β-Si3N4(0001) with NH2 at 6.0 × 10¹⁴ cm⁻² and NH at 6.0 × 10¹⁴ cm⁻², reaction N-GaMe2* + NH3 + NH3 → N-GaMe(NH2)* + CH4 + NH3 (co-reactant's ligand exchange; following N-H* + GaMe3 → N-GaMe2* + CH4; the grafted Ga is bonded to one N and one NH2 of the surface), 1.50 nm² cell; rev-vdW-DF2//r²SCAN+rVV10 (remark: not checked against measurements); E_ads of both molecules co-adsorbed before reaction, negative when bound -0.80 eV; energy of the separated products relative to the separated reactants for the best site identified -0.85 eV; energy change on going from infinitely separated reactants to surface-bound products, before any desorb -0.98 eV
α-cristobalite SiO2(101) with 4.9 Cl per nm², etch step (*O)3SiCl + HF(g) + H2O(g) → (*O)2SiClF + *OH + H2O(g) (HF breaking the Si-O back bond, with H2O as the proton's relay), 1.63 nm² cell; rev-vdW-DF2//r²SCAN+rVV10 (remark: not checked against measurements); combined adsorption energy E_ads of both molecules in the pre-reaction complex (negative if favourable) -0.74 eV; reaction energy ΔEr (free reactants → free products) 0.62 eV; overall reaction energy at the best site identified (reactants and products both separated) -0.29 eV